The reaction Si-H* + SiMe3(NMe2) → Si-NMe2* + SiHMe3 (SiMe3(NMe2) = (dimethylamino)trimethylsilane) on α-cristobalite SiO2(101) (Si-H coverage 4.9 nm⁻²) (surface cell area 1.63 nm²) was studied in ωB97M-V//r²SCAN+rVV10 with a CCSD(T) cluster correction (remark: r2SCAN+rVV10 missed its lab check on barriers), where its apparent barrier (transition state vs. separated reactants) equals 1.05 eV.
Within optB88-vdW//r²SCAN+rVV10, the reaction HfCl4 → HfCl3* + Cl* at a full inhibitor layer of (dimethylamino)trimethylsilane (bound by SiMe3(NMe2) → SiC3H9* + C2H6N*; 0.8 per nm²) on clean a-HfO2 surface (surface cell area 1.19 nm²) (remark: not checked against measurements; from a constrained structure, not a true saddle; one patch of a glass that a learned potential made) is found to have an apparent barrier (transition state vs. separated reactants) of -2.82 eV, a surface reaction barrier starting from the adsorbed state of 0.08 eV and a transition-state energy difference between the inhibited and uninhibited surfaces (inhibited − uninhibited, each at its best site) of 0.57 eV.
Within rev-vdW-DF2//r²SCAN+rVV10, the reaction [C5H7O2]* + WCl5 → Cl* + [C5H7O2]WCl4* at a full inhibitor layer of acetylacetone (enol) (bound by Hacac + OH* → C5H7O2* + H2O; 3.6 per nm²), less one molecule per cell, on amorphous Al2O3 with 7.2×10¹⁴ OH/cm² (surface cell area 1.11 nm²) (remark: not checked against measurements; a surface atom is drawn up, over an unknown barrier; from a constrained structure, not a true saddle; one patch of a glass that a learned potential made; the slab has a lower form) is found to have an apparent barrier (transition state vs. separated reactants) of -0.59 eV and a surface reaction barrier starting from the adsorbed state of 0.35 eV.
The reaction Mo(CO)6 → MoC6O6(NH2)* (in which the surface's Si-N bond parts, with what it took from the surface in brackets) at a full inhibitor layer of trichloro(propyl)silane (bound by Si(nPr)Cl3 + H* → SiC3H7Cl2* + HCl; 2.6 per nm²) on non-crystalline Si3N4 with 4.3 surface NH2 and 4.3 surface NH per square nanometer (surface cell area 1.16 nm²) was studied in HSE06-D3(BJ)//r²SCAN+rVV10 (remark: not checked against measurements; a higher saddle may lie on the way; an unconfirmed saddle; its edge-sharing tetrahedra may be unusually reactive; one patch of a glass that a learned potential made; the slab has a lower form), where its apparent barrier (transition state vs. separated reactants) equals 2.61 eV, its surface reaction barrier starting from the adsorbed state equals 3.27 eV and its transition-state energy difference between the inhibited and uninhibited surfaces (inhibited − uninhibited, each at its best site) equals 1.73 eV.